| compound | space group | functional | formation energy [eV/atom] |
|---|---|---|---|
| CdSbO2F | P2_1/m | vdW-DF2 | -1.72 |
| SnCuPd2 | Fm-3m | DFT (LDA) | -0.42 |
| TlPdZrLi | P-43m | DFT-PBEsol | -0.38 |
| D1a Ni4W | - | r2SCAN+rVV10 | -0.07 |